First-principles data

r2SCAN-D4/SMD//B3LYP-D4 predicts that the aqueous cleavage of the Ge-Si bond of Ge(SiH3)(OH)2-SiH3 (a cluster model of SiGe) by H3PO4 (3 further explicit waters, etchant at 1 mol/L, an alternative to the lowest path found, direct path with no adduct) (remark: this method missed its lab check; ωB97M-V's barriers for Ge and SiGe are far above those from measured etch rates) has a free energy of activation ΔG_act (25 °C, max. rise from reactants or any prior minimum) of 147.4 kJ mol⁻¹.
r2SCAN + T-matrix and Boltzmann transport gives silicon substituting for antimony in AlSb (space group F-43m) (charge -1, no free-carrier scattering, 1e20 defects/cm³) (remark: this method missed its lab check on dopants that give free carriers; the defect's scattering is probably a little low) a lattice thermal conductivity κ_L at 300 K for a boundary mean free path of 20 nm of 4.82 W/m·K, a lattice thermal conductivity κ_L at 300 K for a boundary mean free path of 100 nm of 10.5 W/m·K and a lattice thermal conductivity κ_L at 300 K for a boundary mean free path of 1000 nm of 20.5 W/m·K.
DD-PBE0 on HSE06 geometries predicts that titanium in an interstitial position in diamond cubic Si (charge +1, spin 3/2, about Td symmetry, nucleus: Ti with 10 Si at 2.47 to 2.77 Å, part of the defect and with the most spin) (remark: transition-metal guests' couplings missed their lab check; the orbital term is left out, and may be large) has an anisotropic HFCC b(⁴⁷Ti) in A∥ = A_iso + 2b of 0.00 MHz.
ωB97M-V/SMD//B3LYP-D4 gives the first intermediate in the aqueous cleavage of the Ge-Si bond of Ge(SiH3)(OH)2-SiH3 (a cluster model of SiGe) by F⁻ (3 further explicit waters, etchant at 1 mol/L, associative path; at this point: adduct) a Wiberg bond order (WBO) of the germanium–silicon bond to the leaving group of 0.94, an intrinsic atomic orbital partial charge on the central germanium atom of 0.87 e, an IAO charge on the leaving Si of 0.42 e and a Ge-F Wiberg bond order (new bond) of 0.20.
HISS gives nitrogen incorporated in place of oxygen in an amorphous In-Ga-O network (In-to-Ga ratio of 3 to 1) (at an O site originally bonded to Ga at 1.81 Å, Ga at 1.99 Å, In at 2.10 Å, Fermi level at the conduction band minimum, against ½N2 and ½O2) (remark: a learned potential made the glass; not checked against measurements, and a related check on crystals missed; one site in one model) a ΔE_f (charge +1) of 5.27 eV.
DFT-PBEsol predicts that a single Co atom adsorbed on a two-monolayer pseudomorphic Co film on Cu(100) (remark: the added element's arrangement is assumed) has a d_min(adatom–Co) at the saddle point of the lowest-energy hopping path of 2.16 Å, an adatom height at the transition state of the easiest hop, relative to the clean surface's outermost atom of 1.67 Å, a Bader charge at the saddle point of the lowest-barrier hop of 0.05 e and an abs(μ_spin) on the adatom (Hirshfeld, easiest-hop saddle) of 2.13 μB.
optB86b-vdW on r2SCAN geometries predicts that a substitutional copper dopant in W (space group Im-3m) (remark: not checked against measurements) has a dissolution energy of Cu, referenced to bulk Cu of 1.40 eV.
ωB97M-V//ωB97X-D3(BJ) gives the gas-phase ligand exchange Al(CH3CH(CH3)O)(CH3)2 + SiH2Cl2 → Al(CH3CH(CH3)O)(CH3)Cl + SiH2ClCH3 an Eckart tunneling correction factor for the highest transition state at 100 °C of 1, an Eckart tunneling correction factor for the highest transition state at 200 °C of 1, an Eckart tunneling correction factor for the highest transition state at 300 °C of 1 and an Eckart tunneling correction factor for the highest transition state at 400 °C of 1.